First-principles data

With r2SCAN, we obtain for Ca$_{2}$Ir$_{2}$ZnGa$_{3}$ (Cm) a DOS at E$_{F}$ with SOC of 0.47 per eV per atom. Calculations on Y$_{12}$Ni$_{5}$In (Immm) with r2SCAN yield a ρ × λ (worst axis) of 37.5 ×10⁻¹⁶ Ω m². Calculations on YPTe (Pnma) with r2SCAN yield a Bader partial charge averaged over Y sites of 1.80 e, a Bader partial charge averaged over P sites of -0.69 e and a Bader partial charge averaged over Te sites of -1.11 e. Calculations on BaSr$_{2}$AsN (P4/mmm) with r2SCAN+rVV10 yield a L* of 62, an a* (CIELAB colour) of 0.00, a yellowness (b*) of -1 and a C* (CIELAB color) of 1.